The reaction CH3* + H* → CH4(g) (recombinative desorption) at two neighbouring rebonded atoms at a step's foot (Si-CH3 and Ge-H) on otherwise clean Si(001)-2×1 with rebonded SB steps (4.73 nm² cell) was studied in HSE06-D3(BJ)//r²SCAN+rVV10 (remark: r2SCAN+rVV10 missed its lab check on barriers; its electronic state is in doubt; the steps were kept buckled, though a level form with spins is lower in some methods), where its activation energy equals 2.64 eV.

Within DFT (PBEsol), polar orthorhombic (Pca21) Hf0.5Zr0.5O2 with N on 9.38% of the anion sites and compensating vacancies on 4.69% of the O sites (stress-free, one quasi-random Hf16Zr16O55N6 cell) (remark: not checked against measurements; a more distorted form of the stress-free polar phase is lower) is found to have a Hill bulk modulus, B_H of 217 GPa and a modulus of rigidity (Hill average) of 91 GPa.

The etch step (*Si)SiF3 + H2O(g) → *SiH + SiF3(OH)(g) (H2O breaking the last Si-Si back bond; once the site has reacted with 2 F2) on (111)-oriented silicon in which every top surface atom carries one F atom (simulation box with 1.15 nm² in-plane area) was studied in HSE06-D3(BJ)//r²SCAN+rVV10 (remark: r2SCAN+rVV10 missed its lab check on barriers; an adsorbed atom starts beneath the surface; may include the relief of strain in an etched pit; other bonds change too), where its reverse activation barrier with respect to the adsorbed final state equals 2.11 eV.

Within optB88-vdW//r²SCAN+rVV10, an inhibitor layer of butanethiol (bound by BuSH + OH* → C4H9S* + H2O) on hydroxylated rutile SnO2(110), with 4.7 terminal OH and 4.7 bridging OH per nm² (1.29 nm² cell) (remark: r2SCAN+rVV10 missed its lab check on layers' densities and losses; this layer may not form) is found to have a saturation coverage θ_sat (filled until no sites remain or further molecules gain over 0.5 eV less than the first) of 3.1 molecules per nm².

an isolated pair of neutral Si and Te atoms (lowest electronic state found, spin-unrestricted) was studied in scalar-relativistic r²SCAN, where its spin-squared expectation value ⟨S²⟩ at 2 Å equals 0.00.

Within r²SCAN+rVV10, tetragonal (P42/nmc) HfO2 with Al on 6.25% of the cation sites, Y on 6.25% of the cation sites and compensating vacancies on 3.12% of the O sites (stress-free, one quasi-random Hf28Al2Y2O62 cell) (remark: the tetragonal cell is distorted, and is tetragonal only on average) is found to have an effective coordination number of Al of 4.3, an average bond distance of Al to its bonded neighbors of 1.829 Å, an effective coordination number of Hf of 6.6, an average bond distance of Hf to its bonded neighbors of 2.129 Å, an effective coordination number of Y of 6.8 and an average bond distance of Y to its bonded neighbors of 2.312 Å.

Within ωB97M-V//ωB97X-D3(BJ), dissociative electron ionisation of an isolated COS molecule giving neutral CO, S⁺ and 2 outgoing electrons (remark: not checked against measurements) is found to have a 0 K thermochemical threshold energy of 13.58 eV.

the gas-phase dissociative ionization e⁻ + InEt(hmds) → In(hmds) + C2H5⁺ + 2 e⁻ (hmds: bis(trimethylsilyl)amido) was studied in B2GP-PLYP-D3(BJ)//ωB97X-D3(BJ) (remark: not checked against measurements), where its 0 K thermochemical threshold energy equals 8.51 eV.